Q: What does transition-state theory on r2SCAN+rVV10 give for MoO2Cl2 adsorbed on a full inhibitor layer of butylphosphonic acid (bound by BuPO3H2 + OH* → PC4H10O3* + H2O; 0.7 per nm²) on methylated a-SiO2 slab modeling SiOCH, bearing 2.8 Si-CH3 groups and 1.4 OH groups per nm² (1.45 nm² cell) (remark: not checked against measurements; one patch of a glass that a learned potential made; the slab may have a lower form; with estimated vibrations)?
A: The Ea(molecular desorption, 400 °C) in the Arrhenius rate law is 0.77 eV, the log10 A (s⁻¹), molecular desorption, 400 °C is 17.3, the log10 of the molecular desorption rate constant in s⁻¹ at 250 °C is 9.8, the log10 of the molecular desorption rate constant in s⁻¹ at 400 °C is 11.5 and the log10 of the molecular desorption rate constant in s⁻¹ at 550 °C is 12.6.